Computed values

Compound; Space group; System; Theory; Remark; E_form [eV]
Ba2VPO7; Cm; neutral H interstitial (H_i), 33-atom cell, from the pure elements; r²SCAN; -; 0.37
BaAuAgGe2; I-4m2; neutral vacancy on the Ge sublattice (V_Ge), 25-atom cell, from the pure elements; PBEsol; -; 1.40
ordered TiSi0.75Ge0.25; P2/m; neutral vacancy on the Ge sublattice (V_Ge), 32-atom cell, from the pure elements; PBEsol; -; 2.28
Ag4BiSb; F-43m; neutral N interstitial (N_i), 24-atom cell, from the pure elements; optB88-vdW; doubtful: it includes the strain energy of another functional's geometry; 2.27
Hf4ZrC4N; R3m; neutral Hf on the Zr site (Hf_Zr), 40-atom cell, from the pure elements; r²SCAN; -; -0.07
Sc4PtIn3; P4/mmm; neutral vacancy on the Sc sublattice (V_Sc) (12-fold site), 32-atom cell, from the pure elements; r²SCAN; doubtful; 1.35
Ge6S3SeTe2; Pm; neutral vacancy on the Te sublattice (V_Te) (site 2 of 2), 24-atom cell, from the pure elements; WC; doubtful: it includes the strain energy of another functional's geometry; 1.93
In6AlPSb6; P1; neutral Al-on-Sb antisite (site 4 of 6), 28-atom cell, from the pure elements; PBEsol; doubtful; 1.82
α-NbO2; -; neutral vacancy on the Nb sublattice (V_Nb) (site 2 of 2), 48-atom cell, O-rich; r²SCAN; -; -5.15
In2Ga3Al2Sb7; Imm2; neutral native Al interstitial (Al_i), 28-atom cell, from the pure elements; HSE06; doubtful: it includes the strain energy of another functional's geometry; 2.59
Ca5Cu2Cd; I4/mcm; neutral vacancy on the Cu sublattice (V_Cu), 32-atom cell, from the pure elements; LDA; doubtful: it includes the strain energy of another functional's geometry; 0.68
Ag3Al5; P1; neutral Al vacancy (site 5 of 5), 32-atom cell, Ag-rich; r²SCAN-L; doubtful: it includes the strain energy of another functional's geometry; 0.84
Nb5SiAs2; C2/c; neutral H interstitial, 32-atom cell, from the pure elements; optB88-vdW; doubtful: it includes the strain energy of another functional's geometry; 0.20
Ga3AlAs3Sb; R3m; neutral Sb on the As site (Sb_As) (site 2 of 6), 48-atom cell, from the pure elements; r²SCAN; -; 0.53
TiMnIrSn; F-43m; neutral Ir-on-Sn antisite, 32-atom cell, from the pure elements; r²SCAN; doubtful: the cells may be in different spin or electronic states, so their differences needn't come from the stated change; 0.10
Ta3Mo5; Im-3m; neutral vacancy on the Mo sublattice (V_Mo) (next to 8 Mo), 32-atom cell, Mo-rich; PBEsol; -; 4.61
ordered Hf0.5Ti1.5Cu; P4mm; neutral vacancy on the Ti sublattice (V_Ti) (12-fold site), 24-atom cell, from the pure elements; HSE06; doubtful: it includes the strain energy of another functional's geometry; 3.30
Ti2RhC; R-3m; neutral vacancy on the Rh sublattice (V_Rh), 28-atom cell, from the pure elements; r²SCAN; -; 2.44
La2Pd6BSn; C2/m; neutral native Sn interstitial (Sn_i), 30-atom cell, from the pure elements; r²SCAN; -; 0.52
ZrCl2I2; P2/c; neutral Cu interstitial (Cu_i), 30-atom cell, from the pure elements; rVV10; doubtful; 0.95
Ge2Si; P-3m1; neutral Li interstitial (Li_i), 24-atom cell, Ge-rich; MACE-MPA-0 (machine-learned potential); -; -0.05
In3Ga3As4Sb2; Pm; neutral In on the Ga site (In_Ga) (site 2 of 3), 24-atom cell, from the pure elements; PBEsol; -; 0.16
GaAl3PAs3; P3m1; neutral As vacancy (next to 3 Al and 1 Ga), 32-atom cell, from the pure elements; PET-OMat-S+D3(BJ) (machine-learned potential); -; 3.54
K2ZnO2; Ibam; neutral Li interstitial (Li_i), 30-atom cell, from the pure elements; PET-OMAD-S (machine-learned potential); -; 0.46